Simulation summary

Crystal & Space group & System & Method & Remark & Result & expt. \\
\hline
orthorhombic TiAu2K2Se4 & C222, no. 21 & - & DFT (PBEsol) & - & energy at which optical absorption first reaches 10 per micrometre 1.724 eV; reflectance at 589 nm 34.29 %; index of refraction at 589 nm 3.492; imaginary part of the refractive index at 589 nm 1.040; index of refraction at 193 nm 1.972; imaginary part of the refractive index at 193 nm 1.493 & - \\
tetragonal antimony telluride (Sb2Te3) & I41md, no. 109 & in the In2Te3 lattice & DFT (PBEsol) & - & energy at which optical absorption first reaches 10 per micrometre 0.589 eV; reflectance at 589 nm 45.10 %; index of refraction at 589 nm 3.504; imaginary part of the refractive index at 589 nm 2.290; index of refraction at 193 nm 1.068; imaginary part of the refractive index at 193 nm 1.550 & unstrained Sb2Te3 (trigonal, R-3m): refractive index = 9 \\
Sn3PbO8 & Pm & -2% biaxial strain in the (001) plane & DFT (PBEsol) & - & energy at which optical absorption first reaches 10 per micrometre 2.487 eV; reflectance at 589 nm 18.88 %; index of refraction at 589 nm 2.487; imaginary part of the refractive index at 589 nm 0.321; index of refraction at 193 nm 2.214; imaginary part of the refractive index at 193 nm 0.545 & - \\
cubic Pb2ZrCaO6 & F-43m, no. 216 & - & DFT (r2SCAN) & - & energy at which optical absorption first reaches 10 per micrometre 3.966 eV; reflectance at 589 nm 16.90 %; index of refraction at 589 nm 2.396; imaginary part of the refractive index at 589 nm 0.000; index of refraction at 193 nm 2.192; imaginary part of the refractive index at 193 nm 1.385 & - \\
monoclinic InAgCdMgS4 & Cm, no. 8 & under +5.4% shear between [001] and [010] & TPSS & - & energy at which optical absorption first reaches 10 per micrometre 2.934 eV; reflectance at 589 nm 19.69 %; index of refraction at 589 nm 2.571; imaginary part of the refractive index at 589 nm 0.232; index of refraction at 193 nm 2.293; imaginary part of the refractive index at 193 nm 1.374 & - \\
cubic ordered Si0.5Sn0.5 & F-43m, no. 216 & - & B3LYP & doubtful: the result may have an error that comes from the set-up or the analysis & energy at which optical absorption first reaches 10 per micrometre 2.249 eV; reflectance at 589 nm 41.09 %; index of refraction at 589 nm 4.557; imaginary part of the refractive index at 589 nm 0.248; index of refraction at 193 nm 0.897; imaginary part of the refractive index at 193 nm 2.719 & - \\
cubic IrCo3Ti4As4 & P-43m, no. 215 & - & DFT (r2SCAN) & - & energy at which optical absorption first reaches 10 per micrometre 2.076 eV; reflectance at 589 nm 52.97 %; index of refraction at 589 nm 6.295; index of refraction at 193 nm 1.948; imaginary part of the refractive index at 193 nm 2.400 & - \\
monoclinic NaCsI2O6 & Pm, no. 6 & - & DFT (r2SCAN) & - & energy at which optical absorption first reaches 10 per micrometre 3.951 eV; reflectance at 589 nm 10.37 %; index of refraction at 589 nm 1.950; imaginary part of the refractive index at 589 nm 0.000; index of refraction at 193 nm 1.878; imaginary part of the refractive index at 193 nm 0.734 & - \\
orthorhombic tin monoxide (SnO) & Pca21, no. 29 & -1.5% [100] uniaxial strain & r2SCAN+rVV10 & - & energy at which optical absorption first reaches 10 per micrometre 2.876 eV; reflectance at 589 nm 23.66 %; index of refraction at 589 nm 2.894; imaginary part of the refractive index at 589 nm 0.000; index of refraction at 193 nm 1.524; imaginary part of the refractive index at 193 nm 1.250 & unstrained SnO (P4/nmm): refractive index = 2.78 (at 589 nm) \\
orthorhombic HgBrI & Cmc21, no. 36 & - & SG4 & - & energy at which optical absorption first reaches 10 per micrometre 2.954 eV; reflectance at 589 nm 17.25 %; index of refraction at 589 nm 2.421; imaginary part of the refractive index at 589 nm 0.000; index of refraction at 193 nm 1.567; imaginary part of the refractive index at 193 nm 1.732 & - \\
SnO2 & Ama2 & - & DFT (PBEsol) & - & energy at which optical absorption first reaches 10 per micrometre 2.913 eV; reflectance at 589 nm 10.79 %; index of refraction at 589 nm 1.978; imaginary part of the refractive index at 589 nm 0.000; index of refraction at 193 nm 1.648 & SnO2 (P42/mnm): refractive index = 2 (at 589 nm) \\
Ca3Sn2GeF18 & R32 & - & GW (G0W0@r2SCAN) & - & energy at which optical absorption first reaches 10 per micrometre 10.80 eV; reflectance at 589 nm 2.160 %; index of refraction at 589 nm 1.345; imaginary part of the refractive index at 589 nm 0.000; index of refraction at 193 nm 1.387; imaginary part of the refractive index at 193 nm 0.000 & - \\
monoclinic CuBSSe & Cc, no. 9 & +1.6% (100) biaxial strain & DFT (PBEsol) & - & energy at which optical absorption first reaches 10 per micrometre 2.602 eV; reflectance at 589 nm 32.31 %; index of refraction at 589 nm 3.634; imaginary part of the refractive index at 589 nm 0.041; index of refraction at 193 nm 2.649; imaginary part of the refractive index at 193 nm 1.844 & - \\
rhombohedral Au3Na2CsSb2 & R-3m, no. 166 & - & OFR2 & - & energy at which optical absorption first reaches 10 per micrometre 1.195 eV; reflectance at 589 nm 48.58 %; index of refraction at 589 nm 3.645; imaginary part of the refractive index at 589 nm 2.604; index of refraction at 193 nm 1.162; imaginary part of the refractive index at 193 nm 1.326 & - \\
rhombohedral Ag3Na3As2 & R-3m, no. 166 & in the Na3Ag3Sb2 lattice & DFT (PBEsol) & - & energy at which optical absorption first reaches 10 per micrometre 1.254 eV; reflectance at 589 nm 47.03 %; index of refraction at 589 nm 4.188; imaginary part of the refractive index at 589 nm 2.170; index of refraction at 193 nm 0.811; imaginary part of the refractive index at 193 nm 1.512 & - \\
monoclinic gold(III) chloride (AuCl3) & P21/c, no. 14 & +1.5% (001) biaxial strain & GW (G0W0@r2SCAN) & - & energy at which optical absorption first reaches 10 per micrometre 3.547 eV; reflectance at 589 nm 13.46 %; index of refraction at 589 nm 2.159; imaginary part of the refractive index at 589 nm 0.000; index of refraction at 193 nm 1.519; imaginary part of the refractive index at 193 nm 1.267 & - \\
cubic Rh4Ti4AsP3 & P-43m, no. 215 & - & DD-PBE0 & - & energy at which optical absorption first reaches 10 per micrometre 2.339 eV; reflectance at 589 nm 45.92 %; index of refraction at 589 nm 5.205; imaginary part of the refractive index at 589 nm 0.028; index of refraction at 193 nm 2.493; imaginary part of the refractive index at 193 nm 1.682 & - \\
NiN4H6O4 & C2/m & - & r2SCAN+rVV10 & - & energy at which optical absorption first reaches 10 per micrometre 2.942 eV; reflectance at 589 nm 12.49 %; index of refraction at 589 nm 2.093; imaginary part of the refractive index at 589 nm 0.022; index of refraction at 193 nm 0.754; imaginary part of the refractive index at 193 nm 0.985 & - \\
monoclinic Al2InAs3 & Cc, no. 9 & - & HLE16 & - & energy at which optical absorption first reaches 10 per micrometre 2.564 eV; reflectance at 589 nm 29.48 %; index of refraction at 589 nm 3.358; imaginary part of the refractive index at 589 nm 0.239; index of refraction at 193 nm 1.402; imaginary part of the refractive index at 193 nm 2.554 & - \\
CaSnO3 & R-3 & +2.25% shear strain between [1-100] and [11-20] & DFT (PBEsol) & - & energy at which optical absorption first reaches 10 per micrometre 4.042 eV; reflectance at 589 nm 12.27 %; index of refraction at 589 nm 2.078; imaginary part of the refractive index at 589 nm 0.000; index of refraction at 193 nm 2.427; imaginary part of the refractive index at 193 nm 0.538 & - \\
orthorhombic silicon diselenide (SiSe2) & Ibam, no. 72 & under an applied pressure of 4 GPa & TASK & - & energy at which optical absorption first reaches 10 per micrometre 4.088 eV; reflectance at 589 nm 17.28 %; index of refraction at 589 nm 2.423; imaginary part of the refractive index at 589 nm 0.000; index of refraction at 193 nm 2.830; imaginary part of the refractive index at 193 nm 1.328 & - \\
HfSi3C4 & Amm2 & Amm2 order & DFT (r2SCAN) & - & energy at which optical absorption first reaches 10 per micrometre 2.995 eV; reflectance at 589 nm 28.66 %; index of refraction at 589 nm 3.304; imaginary part of the refractive index at 589 nm 0.026; index of refraction at 193 nm 2.774; imaginary part of the refractive index at 193 nm 2.020 & - \\
InNbF8 & Amm2 & - & TASK & - & energy at which optical absorption first reaches 10 per micrometre 6.398 eV; reflectance at 589 nm 4.570 %; index of refraction at 589 nm 1.544; imaginary part of the refractive index at 589 nm 0.000; index of refraction at 193 nm 1.928; imaginary part of the refractive index at 193 nm 0.159 & - \\
monoclinic SnPbK2GeS4 & Cm, no. 8 & in the K2PbSnGeSe4 lattice & DFT (PBEsol) & - & energy at which optical absorption first reaches 10 per micrometre 1.481 eV; reflectance at 589 nm 27.05 %; index of refraction at 589 nm 3.038; imaginary part of the refractive index at 589 nm 0.594; index of refraction at 193 nm 1.152; imaginary part of the refractive index at 193 nm 1.709 & - \\
SiH4 & C2/c & - & DD-r2SCANH & - & energy at which optical absorption first reaches 10 per micrometre 10.53 eV; reflectance at 589 nm 3.793 %; index of refraction at 589 nm 1.484; imaginary part of the refractive index at 589 nm 0.000; index of refraction at 193 nm 1.601; imaginary part of the refractive index at 193 nm 0.000 & - \\
AlGaS2Se & Cmc21 & - & r2SCAN+D3(BJ) & - & energy at which optical absorption first reaches 10 per micrometre 3.680 eV; reflectance at 589 nm 21.20 %; index of refraction at 589 nm 2.707; imaginary part of the refractive index at 589 nm 0.000; index of refraction at 193 nm 2.931; imaginary part of the refractive index at 193 nm 1.936 & - \\
orthorhombic Zn2Cd2MgO5 & F222, no. 22 & - & DFT (r2SCAN) & - & energy at which optical absorption first reaches 10 per micrometre 2.578 eV; reflectance at 589 nm 13.06 %; index of refraction at 589 nm 2.052; imaginary part of the refractive index at 589 nm 0.356; index of refraction at 193 nm 1.957; imaginary part of the refractive index at 193 nm 0.578 & - \\
Cd3ZnS4 & R-3m & at 4 GPa & B1WC & - & energy at which optical absorption first reaches 10 per micrometre 3.501 eV; reflectance at 589 nm 24.00 %; index of refraction at 589 nm 2.921; imaginary part of the refractive index at 589 nm 0.007; index of refraction at 193 nm 1.778; imaginary part of the refractive index at 193 nm 2.307 & - \\
trigonal manganese selenide (MnSe) & P-3m1, no. 164 & under biaxial strain of +2% in the (0001) plane, other dimensions fixed & rev-vdW-DF2 & - & energy at which optical absorption first reaches 10 per micrometre 1.451 eV; reflectance at 589 nm 32.71 %; index of refraction at 589 nm 3.302; imaginary part of the refractive index at 589 nm 1.059; index of refraction at 193 nm 1.688; imaginary part of the refractive index at 193 nm 1.413 & unstrained MnSe (Fm-3m): refractive index = 2.83 (extrapolated to infinite wavelength) \\
AlHf2NbO8 & I-4m2 & -2.4% biaxial strain in the (001) plane & DFT (r2SCAN) & - & energy at which optical absorption first reaches 10 per micrometre 4.377 eV; reflectance at 589 nm 13.53 %; index of refraction at 589 nm 2.164; imaginary part of the refractive index at 589 nm 0.000; index of refraction at 193 nm 2.630; imaginary part of the refractive index at 193 nm 0.727 & - \\
HfPtS3Te & P3m1 & - & MN15-L & - & energy at which optical absorption first reaches 10 per micrometre 1.500 eV; reflectance at 589 nm 37.11 %; index of refraction at 589 nm 3.486; imaginary part of the refractive index at 589 nm 1.431; index of refraction at 193 nm 2.381; imaginary part of the refractive index at 193 nm 1.744 & - \\
Al5Ga3N8 & C222 & - & TASK & - & energy at which optical absorption first reaches 10 per micrometre 6.132 eV; reflectance at 589 nm 14.20 %; index of refraction at 589 nm 2.209; imaginary part of the refractive index at 589 nm 0.000; index of refraction at 193 nm 2.767; imaginary part of the refractive index at 193 nm 0.248 & - \\